Simulation summary

[HSE06 on r2SCAN geometries] amorphous InGaZnO4 of low density (5.24 g/cm³), Zn atom (bonded to 4 O; 3.69 Å from the defect) at interstitial H (charge -1; as H on metal; nearest metals In at 1.8 Å, In at 2.9 Å, Zn at 3.3 Å, In at 3.4 Å and Zn at 3.5 Å) (remark: such values missed their lab check; a learned potential made the glass; usually not the lowest form at this charge): C_Q(⁶⁷Zn) = 20.8 MHz